DFT results

When aluminium arsenate [I-4] (ε_biax = +3% in the (001) plane) is calculated with HSE06+BSE, the EB of the lowest-lying direct exciton is 1.918 eV, the optical gap (lowest bright exciton) is 5.409 eV and the 589 nm refractive index with excitonic contributions included is 1.577. In experiments on unstrained AlAsO4 (trigonal, P3121), the refractive index is 1.596 (at 589.6 nm). We ran G0W0+BSE on ordered Sr0.5Ca0.5F2 [Cmmm] and found that its EB of the lowest-lying direct exciton is 1.715 eV, its optical gap (lowest bright exciton) is 8.781 eV and its 589 nm refractive index with excitonic contributions included is 1.452. When OCl2 [I4_1/amd] is calculated with G0W0+BSE, the EB of the lowest-lying direct exciton is 1.836 eV. When K3TlF4 [Pm-3m] is calculated with HSE06+BSE, the EB of the lowest-lying direct exciton is 1.091 eV, the optical gap (lowest bright exciton) is 4.114 eV and the 589 nm refractive index with excitonic contributions included is 1.823. We ran G0W0+BSE on aluminum orthovanadate [F-43m] (at 4.5 GPa) and found that its EB of the lowest-lying direct exciton is 2.819 eV, its optical gap (lowest bright exciton) is 4.409 eV and its 589 nm refractive index with excitonic contributions included is 1.598. We ran HSE06+BSE on M'-lutetium orthotantalate (remark: doubtful) and found that its EB of the lowest-lying direct exciton is 1.070 eV, its optical gap (lowest bright exciton) is 5.270 eV and its 589 nm refractive index with excitonic contributions included is 2.188. When magnesium sulphate [I4_1/amd] is calculated with HSE06+BSE, the EB of the lowest-lying direct exciton is 1.214 eV and the 589 nm refractive index with excitonic contributions included is 1.723. In experiments on MgSO4 (phase not stated), the refractive index is 1.58 (powder, filler pigment). When ilmenite-type MnNiO3 [R-3] (ε_biax = -3% in the (0001) plane) is calculated with HSE06+BSE, the EB of the lowest-lying direct exciton is 1.008 eV, the optical gap (lowest bright exciton) is 2.643 eV and the 589 nm refractive index with excitonic contributions included is 2.834. We ran HSE06+BSE on boron nitride [Fmm2] (ε_biax = -1% in the (010) plane) and found that its EB of the lowest-lying direct exciton is 0.729 eV, its optical gap (lowest bright exciton) is 5.149 eV and its 589 nm refractive index with excitonic contributions included is 2.192. Experiment gives unstrained BN (hexagonal, P63/mmc) an exciton binding energy of 130 meV. Experiment gives unstrained BN (zincblende, F-43m) a refractive index of 2.117 (nominally at 540-590 nm). We ran HSE06+BSE on CsRbTeF6 [P3] (ε_biax = +1% in the (0001) plane) and found that its EB of the lowest-lying direct exciton is 2.163 eV, its optical gap (lowest bright exciton) is 4.128 eV and its 589 nm refractive index with excitonic contributions included is 1.681. We ran HSE06+BSE on SrCaC2O6 [R-3] and found that its EB of the lowest-lying direct exciton is 3.083 eV, its optical gap (lowest bright exciton) is 5.659 eV and its 589 nm refractive index with excitonic contributions included is 1.710. We ran HSE06+BSE on calcium difluoride [P4_2/mnm] and found that its EB of the lowest-lying direct exciton is 1.767 eV and its 589 nm refractive index with excitonic contributions included is 1.522. Measurements on CaF2 (Fm-3m) find an exciton binding energy of 1 eV (single crystal, from exciton peak to conduction band bottom, spectra accuracy about 0.6 eV, X-ray emission/quantum yield spectra). Measurements on CaF2 (fluorite, Fm-3m) find a refractive index of 1.43 (at 1000 nm). When NaPN2 [I-42d] (lattice fixed to that of CuPN2) is calculated with HSE06+BSE, the EB of the lowest-lying direct exciton is 0.521 eV, the optical gap (lowest bright exciton) is 5.429 eV and the 589 nm refractive index with excitonic contributions included is 1.982. When YSbO3 [R3m] (lattice fixed to that of InSbO3) is calculated with HSE06+BSE, the EB of the lowest-lying direct exciton is 0.419 eV, the optical gap (lowest bright exciton) is 4.371 eV and the 589 nm refractive index with excitonic contributions included is 2.188. We ran HSE06+BSE on Ba2Zn2OSe2F2 [I4/mmm] and found that its EB of the lowest-lying direct exciton is 0.463 eV. When barium aluminum niobate [Fm-3m] (at 3 GPa) is calculated with HSE06+BSE, the EB of the lowest-lying direct exciton is 0.775 eV and the 589 nm refractive index with excitonic contributions included is 2.263. We ran G0W0+BSE on Na2H2S [C2/c] and found that its EB of the lowest-lying direct exciton is 0.701 eV, its optical gap (lowest bright exciton) is 5.341 eV and its 589 nm refractive index with excitonic contributions included is 1.988. When BaB2HfO6 [R-3] is calculated with HSE06+BSE, the EB of the lowest-lying direct exciton is 1.023 eV and the 589 nm refractive index with excitonic contributions included is 1.879. When Al2WO6 [P-31m] (-3.6% biaxial strain in the (0001) plane, other dimensions held) is calculated with HSE06+BSE, the EB of the lowest-lying direct exciton is 1.047 eV, the optical gap (lowest bright exciton) is 3.627 eV and the 589 nm refractive index with excitonic contributions included is 2.290. We ran HSE06+BSE on phosphorus(III) chloride [P6_3] (at 1.5 GPa) and found that its EB of the lowest-lying direct exciton is 1.392 eV, its optical gap (lowest bright exciton) is 3.670 eV and its 589 nm refractive index with excitonic contributions included is 1.993. We ran HSE06+BSE on CaGeF6 [R-3] and found that its EB of the lowest-lying direct exciton is 3.083 eV, its optical gap (lowest bright exciton) is 6.506 eV and its 589 nm refractive index with excitonic contributions included is 1.484. We ran HSE06+BSE on CaMgAsCl [R-3m] (at 6 GPa) and found that its EB of the lowest-lying direct exciton is 0.391 eV and its 589 nm refractive index with excitonic contributions included is 2.658. When CdB2GeO6 [R-3] (lattice fixed to that of MgB2GeO6) is calculated with G0W0+BSE, the EB of the lowest-lying direct exciton is 0.599 eV and the 589 nm refractive index with excitonic contributions included is 1.857. We ran G0W0+BSE on magnesium dioxide [Pa-3] (ε_biax = -1% in the (001) plane) and found that its EB of the lowest-lying direct exciton is 3.352 eV, its optical gap (lowest bright exciton) is 7.741 eV and its 589 nm refractive index with excitonic contributions included is 1.637.